First-principles data

## amorphous InGaZnO4 of low density (5.24 g/cm³), O atom (bonded to 1 In and 2 Ga at 1.85 to 2.17 Å), defect-free, quenched sample 5
LAK on r²SCAN geometries results
remark: such values missed their lab check; a learned potential made the glass
¹⁷O quadrupole coupling C_Q (eQV_zz/h): 3.79 MHz

## amorphous oxide with a metal composition of In:Ga:Zn = 1:1:2, O atom (bonded to 2 Ga and 2 Zn; 2.61 Å from the defect) at interstitial H (charge -1; as H on metal; nearest metals Zn at 1.6 Å, Zn at 1.9 Å, Zn at 2.6 Å, Ga at 2.8 Å and Zn at 3.2 Å)
LAK on r²SCAN geometries results
remark: such values missed their lab check; a learned potential made the glass; usually not the lowest form at this charge
¹⁷O quadrupole coupling C_Q (eQV_zz/h): 2.69 MHz

## amorphous oxide with a metal composition of In:Ga:Zn = 10:1:1, O atom (bonded to 3 In at 2.06 to 2.15 Å), defect-free, melt-quenched sample 3
r²SCAN with semicore states results
remark: such values missed their lab check; a learned potential made the glass
¹⁷O quadrupole coupling C_Q (eQV_zz/h): 4.44 MHz

## indium zinc oxide (amorphous, 1 In per 3 Zn), O atom (bonded to 3 In and 2 Zn; to 2 In and 2 Zn without the defect; 3.31 Å from the defect) at interstitial H (charge -1; as H on metal; nearest metals Zn at 1.6 Å, Zn at 1.9 Å, In at 2.9 Å, Zn at 3.0 Å and Zn at 3.0 Å)
HSE06 on r²SCAN geometries results
remark: such values missed their lab check; a learned potential made the glass; usually not the lowest form at this charge
¹⁷O quadrupole coupling C_Q (eQV_zz/h): -2.25 MHz

## amorphous oxide with a metal composition of In:Ga:Zn = 3:1:2, O atom (neighbours Ga at 1.88 Å (which has 4 O), In at 2.20 Å (5 O), In at 2.25 Å (6 O), In at 2.33 Å (5 O); 2.71 Å from the defect) at an O vacancy holding one H (charge +1; as H on metal; the missing O was bonded to 3 In; nearest metals In at 2.0 Å, In at 2.0 Å, In at 2.2 Å, Ga at 3.5 Å and Zn at 3.7 Å)
HSE06 on r²SCAN geometries results
remark: such values missed their lab check; a learned potential made the glass
¹⁷O quadrupole coupling C_Q (eQV_zz/h): -2.58 MHz
EFG tensor asymmetry: 0.81

## amorphous In-Ga-Zn oxide (In:Ga:Zn = 4:2:3), O atom (bonded to 2 In and 1 Ga; to 1 In and 2 Ga without the defect; 3.43 Å from the defect) at interstitial H (charge +1; as a hydroxyl; nearest metals In at 2.7 Å, Ga at 2.7 Å, In at 2.8 Å, In at 2.8 Å and Ga at 3.2 Å)
HSE06 on r²SCAN geometries results
remark: such values missed their lab check; a learned potential made the glass; the sign means little, as η is near 1
¹⁷O quadrupole coupling C_Q (eQV_zz/h): -2.45 MHz

## indium zinc oxide (amorphous, 1 In per 5 Zn), O atom (bonded to 1 In and 3 Zn at 1.91 to 2.16 Å), defect-free, melt-quenched sample 1
r2SCAN meta-GGA results
remark: such values missed their lab check; a learned potential made the glass
¹⁷O quadrupole coupling C_Q (eQV_zz/h): 2.49 MHz
EFG tensor asymmetry: 0.80

## Ga2O3 in the amorphous phase, O atom (bonded to 3 Ga at 1.88 to 1.94 Å), defect-free, melt-quenched sample 2
r2SCAN meta-GGA results
remark: such values missed their lab check; a learned potential made the glass
¹⁷O quadrupole coupling C_Q (eQV_zz/h): 5.46 MHz
EFG tensor asymmetry: 0.52

## amorphous In-Ga-Zn oxide (In:Ga:Zn = 2:1:1), O atom (bonded to 3 In and 1 Zn at 1.98 to 2.48 Å), defect-free, quenched sample 3
LAK on r²SCAN geometries results
remark: such values missed their lab check; a learned potential made the glass; the sign means little, as η is near 1
¹⁷O quadrupole coupling C_Q (eQV_zz/h): -1.00 MHz

## gallium zinc oxide (amorphous, 5 Ga per 1 Zn), O atom (bonded to 3 Ga at 1.81 to 1.95 Å), defect-free, melt-quenched sample 2
r²SCAN with semicore states results
remark: such values missed their lab check; a learned potential made the glass
¹⁷O quadrupole coupling C_Q (eQV_zz/h): 4.10 MHz

## amorphous oxide with a metal composition of In:Ga:Zn = 1:1:4, O atom (bonded to 2 Ga and 1 Zn; 2.90 Å from the defect) at an O vacancy holding two H (charge +2; as one H on metal and a hydroxyl; the missing O was bonded to 2 Ga and 1 Zn; nearest metals Ga at 1.8 Å, Zn at 1.9 Å, Ga at 2.0 Å, Ga at 3.2 Å and Ga at 3.4 Å)
LAK on r²SCAN geometries results
remark: such values missed their lab check; a learned potential made the glass
¹⁷O quadrupole coupling C_Q (eQV_zz/h): 4.54 MHz

## In2O3 in the amorphous phase, O atom (of a hydroxyl; neighbours In at 2.21 Å (which has 5 O), In at 2.22 Å (5 O), In at 2.28 Å (5 O); H at 0.972 Å; 0.97 Å from the defect) at an O vacancy holding two H (charge +2; as one H on metal and a hydroxyl; the missing O was bonded to 4 In; nearest metals In at 2.1 Å, In at 2.5 Å, In at 2.8 Å, In at 2.9 Å and In at 3.5 Å)
r2SCAN meta-GGA results
remark: such values missed their lab check; a learned potential made the glass
¹⁷O quadrupole coupling C_Q (eQV_zz/h): -5.93 MHz
EFG tensor asymmetry: 0.04

## amorphous oxide with a metal composition of In:Ga:Zn = 4:1:1, O atom (bonded to 4 In; 2.71 Å from the defect) at interstitial H (charge -1; as H on metal; nearest metals In at 1.8 Å, In at 2.0 Å, In at 2.9 Å, In at 3.0 Å and Ga at 3.0 Å)
HSE06 on r²SCAN geometries results
remark: such values missed their lab check; a learned potential made the glass; usually not the lowest form at this charge
¹⁷O quadrupole coupling C_Q (eQV_zz/h): -2.16 MHz

## amorphous oxide with a metal composition of In:Ga:Zn = 2:2:1, O atom (bonded to 1 In, 1 Ga and 1 Zn at 1.86 to 2.19 Å), defect-free, melt-quenched sample 8
LAK on r²SCAN geometries results
remark: such values missed their lab check; a learned potential made the glass
¹⁷O quadrupole coupling C_Q (eQV_zz/h): 5.60 MHz

## amorphous In-Zn oxide (In:Zn = 1:1), O atom (bonded to 2 In and 2 Zn; 2.76 Å from the defect) at an O vacancy (charge +2; the missing O was bonded to 3 In and 1 Zn; nearest metals In at 2.1 Å, Zn at 2.5 Å, In at 2.6 Å, In at 2.6 Å and In at 3.5 Å)
r2SCAN meta-GGA results
remark: such values missed their lab check; a learned potential made the glass; includes a lasting rearrangement of the glass
¹⁷O quadrupole coupling C_Q (eQV_zz/h): 2.68 MHz
EFG tensor asymmetry: 0.69

## amorphous In-Ga-Zn oxide (In:Ga:Zn = 5:1:6), O atom (bonded to 2 In and 2 Zn at 1.94 to 2.23 Å), defect-free, quenched sample 4
HSE06 on r²SCAN geometries results
remark: such values missed their lab check; a learned potential made the glass
¹⁷O quadrupole coupling C_Q (eQV_zz/h): 1.65 MHz

## amorphous In-Zn oxide (In:Zn = 5:1), O atom (bonded to 3 In and 1 Zn; 3.96 Å from the defect) at an O vacancy (charge +2; the missing O was bonded to 4 In; nearest metals In at 2.1 Å, In at 2.2 Å, In at 2.4 Å, In at 2.8 Å and In at 3.6 Å)
LAK on r²SCAN geometries results
remark: such values missed their lab check; a learned potential made the glass
¹⁷O quadrupole coupling C_Q (eQV_zz/h): -1.23 MHz